Computed values

rev-vdW-DF2 predicts that CH$_{3}$CH$_{2}$CH$_{2}$* → CH$_{3}$CHCH$_{2}$* + H* on Mo(321) (remark: not checked against measurements) has a reaction energy E$_{rxn}$, non-interacting separate adsorbates of -0.41 eV. HSE06 ΔSCF on r²SCAN+rVV10 geometries predicts that a Cl atom (bonded to Si of the surface) of reacted BCl3 (split into BCl2 (on O) and Cl (on Si)) on dried a-SiO$_{2}$ slab with a free OH coverage of 1.4 nm⁻² and strained Si exposed at the surface (coverage 0.69 per nm²) (remark: not checked against measurements; one small patch, and a learned potential made the glass; the surface is metastable, as it has a lower form; other products may be lower) has a ΔBE(Cl 2p3/2) vs. Cl bonded to B in BCl$_{3}$(g) of -0.86 eV. ωB97M-V//r²SCAN+rVV10 gives N$_{2}$ adsorbed at the bare (010) face of β-Ga$_{2}$O$_{3}$ (coverage 0.73 per nm², intact) (remark: the surface is metastable, as it has a lower form) a ΔE$_{ads}$ (negative means binding) of -0.37 eV. harmonic transition-state theory on r²SCAN+rVV10//rev-vdW-DF2 predicts that dissociation of adsorbed Ru(PF$_{2}$) into Ru* and PF$_{2}$* on Ru(0001) (remark: the same calculation in rev-vdW-DF2 missed its lab check on barriers; the saddle has no imaginary mode on a rigid slab) has a log10 of the forward rate coefficient in s⁻¹ at 200 °C of 7.5, a log10 of the forward rate coefficient in s⁻¹ at 300 °C of 8.3, a log10 of the forward rate coefficient in s⁻¹ at 400 °C of 8.9 and a log10 k$_{b}$ (s⁻¹ per site, unit coverages) at 300 °C of 7.1. LDA gives wurtzite-structure GaN containing 8.33 at.% zinc and 4.17 at.% tantalum relative to total cations (stress-free, one quasi-random Ga42Zn4Ta2N48 cell) (remark: not checked against measurements) an ε$_{⊥}$^S (static, E ⊥ c) of 10.29 and an ε$_{33}$^S (static) of 11.41. CCSD(T)//PBE0-D3(BJ) predicts that the gas-phase reaction NiCl → Ni + Cl (remark: a ground state's spin is unsure; a large T1 diagnostic) has a BDE at 298 K of 341.6 kJ/mol. harmonic transition-state theory on optB88-vdW//rev-vdW-DF2 gives the reaction Al(CH3)2F* → Al(CH3)F* + CH3* on Al/Ir-terminated IrAl(110) (remark: the same calculation in rev-vdW-DF2 missed its lab check on barriers) a log10 of the forward rate coefficient in s⁻¹ at 200 °C of 10.8, a log10 of the forward rate coefficient in s⁻¹ at 300 °C of 11.3, a log10 of the forward rate coefficient in s⁻¹ at 400 °C of 11.6, a log10 k$_{b}$ (s⁻¹ per site, unit coverages) at 300 °C of 8.1 and a log10 of the reactive sticking probability at 300 °C of 0.0. r²SCAN gives wurtzite-structure AlN containing 8.33 at.% calcium and 8.33 at.% titanium relative to total cations ((0001) film at -2% biaxial strain, one quasi-random Al40Ca4Ti4N48 cell) (remark: the same calculation in r2SCAN+rVV10 missed its lab check) a high-frequency dielectric constant perpendicular to the c axis of 4.67 and an electronic contribution-only relative permittivity ε$_{∞}$,33, 3 ∥ c of 4.97. r²SCAN+rVV10 on r²SCAN geometries predicts that cleavage fracture on a (111) plane decorated with Ti_Cu substitutional defects in Cu (copper) (Fm$\bar{3}$m) (4.52 Ti per nm² or 1 per 4 primitive cells of the plane, neutral cell, cut between atomic planes 2.06 Å apart) (remark: not checked against measurements) has a rigid ΔW$_{sep}$ per Ti atom (doped minus pure crystal) of -0.06 eV, an ideal cleavage strength (rigid separation, estimated at the opening where the r2SCAN stress peaks) of 23.9 GPa and a relative change in maximum cleavage stress with respect to the pristine crystal, estimated at the separation where the r²SCAN traction peaks of -0.8 %. rev-vdW-DF2 gives the reaction chain-C6* → CCCCC* + C* on Al-terminated Al3Ti(110) (chain-C6: a chain of bare carbon atoms) (remark: not checked against measurements) a reaction energy E$_{rxn}$, non-interacting separate adsorbates of 0.30 eV. PBE0-D3(BJ)//ωB97X-D3(BJ) gives the gas-phase dissociative electron attachment e⁻ + MgCp(SH) → MgCp⁻ + SH (remark: not checked against measurements) an E$_{th}$ (thermochemical, 0 K) of 2.64 eV. r²SCAN-D4//ωB97X-D3(BJ) gives the gas-phase dissociative ionization e⁻ + InCl2(NSi2H6) → InCl2⁺ + NSi2H6 + 2 e⁻ (remark: not checked against measurements) an E$_{th}$ (thermochemical, 0 K) of 11.15 eV. DD-PBE0 on HSE06 geometries gives vanadium replacing gallium in InGaZnO$_{4}$ (IGZO) (P2/m) (Ga and Zn ordered in rows, charge +1, spin 1/2, about Cs symmetry, nucleus: V with 5 O at 1.71 to 2.12 Å, part of the defect and with the most spin) (remark: transition-metal guests' couplings missed their lab check; the orbital term is left out, and may be large) an isotropic part of the ⁵¹V A tensor of -121 MHz and a vanadium-51 axial hyperfine parameter b (with A∥ = a + 2b) of -111 MHz. LDA predicts that Zn-substituted wurtzite Al$_{0.67}$Sc$_{0.33}$N, 6.25% on cation sites, with 2.08% of N sites vacant to compensate (stress-free, one quasi-random Al29Sc16Zn3N47 cell) (remark: the same calculation in r2SCAN+rVV10 missed its lab check) has a high-frequency dielectric constant perpendicular to the c axis of 5.57 and an electronic contribution-only relative permittivity ε$_{∞}$,33, 3 ∥ c of 5.92. r²SCAN+rVV10 predicts that the reaction PH3(g) → PH2* + H* (dissociative adsorption) at the two atoms of one dimer (bare Ge and bare Ge) on bare Ge(001)-(2×1) surface, biaxial strain −3.0% (2.41 nm² cell) has a R(P-Ge) in the transition-state geometry, new bond of 2.35 angstrom, a R(H-Ge) in the transition-state geometry, new bond of 1.93 angstrom, a d(P–H) at the TS (bond cleaved) of 1.65 angstrom and a lower-bound estimate of the transition structure's imaginary frequency of 891 cm⁻¹. transition-state theory on r²SCAN+rVV10 gives the reaction O-H* + MoO2(acac)2 → O-MoO2(acac)* + Hacac (MoO2(acac)2 = bis(acetylacetonato)dioxomolybdenum) on amorphous TiO2 with 4.1 OH per nm² (1.46 nm² cell, gas at 10 Pa) (remark: this method missed its lab check on sticking probabilities; a lower path may exist; a lower, reacted state exists; one patch of a glass that a learned potential made; the saddle may be that of another motion; with estimated vibrations) a common logarithm of the net per-site reaction rate in s⁻¹ at 150 °C, competition from other reactions ignored of 2.5, a common logarithm of the net per-site reaction rate in s⁻¹ at 250 °C, competition from other reactions ignored of 3.8, a common logarithm of the net per-site reaction rate in s⁻¹ at 350 °C, competition from other reactions ignored of 3.0 and a common logarithm of the net per-site reaction rate in s⁻¹ at 450 °C, competition from other reactions ignored of 2.1.